melt-quenched amorphous Se-Ge-Sb-Te (25 at.% Ge, 25 at.% Sb and 22 at.% Te, balance Se) by r²SCAN (remark: a learned potential made the glass) -> static dielectric constant 29.372
melt-quenched amorphous zinc indium gallium silicon oxide (In/(Zn+In+Ga+Si) = 0.29, Ga/(Zn+In+Ga+Si) = 0.28, Si/(Zn+In+Ga+Si) = 0.1) by r²SCAN (remark: a learned potential made the glass) -> static dielectric constant 13.128
melt-quenched amorphous silicon lanthanum oxide (La/(Si+La) = 0.27) by r²SCAN (remark: a learned potential made the glass) -> static dielectric constant 8.847
melt-quenched amorphous Se-Ge-Te (35 at.% Ge and 27 at.% Te, balance Se) by r²SCAN (remark: a learned potential made the glass) -> static dielectric constant 14.914
melt-quenched amorphous indium germanium silicon oxide (Ge/(In+Ge+Si) = 0.23, Si/(In+Ge+Si) = 0.21) by r²SCAN (remark: a learned potential made the glass) -> static dielectric constant 10.895
melt-quenched amorphous Se-Te-Ge (21 at.% Te and 20 at.% Ge, balance Se) by r2SCAN+rVV10 (remark: a learned potential made the glass) -> static dielectric constant 11.4
amorphous La62Hf31Si7 oxide by r²SCAN (remark: a learned potential made the glass) -> static dielectric constant 24.123
melt-quenched amorphous hafnium zirconium aluminum niobium oxide (Zr/(Hf+Zr+Al+Nb) = 0.27, Al/(Hf+Zr+Al+Nb) = 0.13, Nb/(Hf+Zr+Al+Nb) = 0.1) by r²SCAN (remark: a learned potential made the glass) -> static dielectric constant 17.925
melt-quenched amorphous SiBON (28.6 at.% Si, 8.5 at.% B, 48.4 at.% O and 14.5 at.% N) by r²SCAN (remark: a learned potential made the glass) -> static dielectric constant 4.538
amorphous Hf52Al40La8 oxide by r²SCAN (remark: a learned potential made the glass) -> static dielectric constant 14.655
melt-quenched amorphous tantalum germanium oxide (Ge/(Ta+Ge) = 0.36) by r²SCAN (remark: a learned potential made the glass) -> static dielectric constant 13.071
melt-quenched amorphous Si-H-N-O (31 at.% H, 8 at.% N and 6 at.% O, balance Si, 1.809 g/cc) by r²SCAN (remark: a learned potential made the glass) -> static dielectric constant 7.929